First-principles data

T-phase (P42/nmc) ZrO2 (100) film with 8 layers of metal ions and vacuum on both sides, indexed in a 3.6 × 3.6 × 5.2 Å basis, double-sided H2O adsorption, 1 per side per 37 Å² cell
functional: LDA on r2SCAN+rVV10 geometries
remark: not checked against measurements; it may have no barrier to the lower form; only metastable
E_form from bulk monoclinic P21/c and free molecular H2O at 0 K: 277.5 meV per cation